Computed values

Crystal & Space group & Functional & Adsorption energy of H2O by HSE06 [eV] \\
\hline
O13 Ti5 W1(001) surface & P2/m, #10 & the study of adsorption in HSE06 (starting from r2SCAN's structures) & -0.52 \\